First-principles data

CaC2-type barium peroxide, -1% uniaxial deformation along [100] by DD-r2SCANH -> theoretical band gap 5.15 eV
TiGa2 (Cmmm) by DFT (r2SCAN) (remark: doubtful: the cells may differ in a second way, such as a distortion that only some of them made, so their differences needn't come from the stated change) -> volume 15.6 Å³/atom
S2Sb2Te (R-3m) by PBEsol+D3 -> formation energy -0.29 eV/atom
Pb2Sn2Se2TeS (Pmm2) by HISS -> volume 29.2 Å³/atom